Simulation summary

Compound & Space group & Method & Calculated density [g/cm3] & Atomization energy per atom [eV atom⁻¹] \\
\hline
Cs2SrO2 & Pbcn & DFT-r2SCAN & 4.79 & 3.54 \\